Computed values

When the RhNb<sub>2</sub> (101) surface [I4/mcm] (t<sub>film</sub> = 4.0 Å) is calculated with vdW-DF-C09, the calculated band gap is 0.00 eV. When BiCa<sub>4</sub>AsO [Cmcm] is calculated with EV93, the electron effective mass is 0.26 m₀.